Compound  Case  Theory  Bader charge of the reacting Cu atom at the transition state [e]  Bader charge of the reacting Mo atom at the transition state [e]  Bader charge of the reacting H atom at the transition state [e]
pristine Cu(111)  reaction MoCp2H2 → MoH(C5H5)2* + H* (MoCp2H2 = bis(cyclopentadienyl)dihydridomolybdenum), in-plane cell area 0.88 nm²  r2SCAN+rVV10  0.04  1.28  -0.26